Computed values

SOGGA predicts that Ru incorporated on the Rh sublattice in HfIrRhSc (F4̄3m, #216) (1 of 8 replaced) (remark: doubtful: it includes the strain energy of another functional's geometry) has a substitution energy of 0.38 eV.
MACE-MPA-0 (machine-learned potential) predicts that Mn incorporated on the Al sublattice in AlNbRu₂ (Fm3̄m, #225) (1 of 8 replaced) has a substitution energy of 1.65 eV.